DFT results

Q: What does r²SCAN give for polar orthorhombic (Pca21) HfO2 with Sc on 9.38% of the cation sites and V on 9.38% of the cation sites (stress-free, one quasi-random Hf26Sc3V3O64 cell, single domain, axis 1 the long one and 3 along the polarization as counted from fluorite) (remark: not checked against measurements; uncertain, as one strain is very soft)?
A: The 31 component of the piezoelectric strain tensor d is -5.4 pm/V, the 32 component of the piezoelectric strain tensor d is -0.6 pm/V, the 15 component of the piezoelectric strain tensor d is -10.7 pm/V and the 24 component of the piezoelectric strain tensor d is 1.4 pm/V.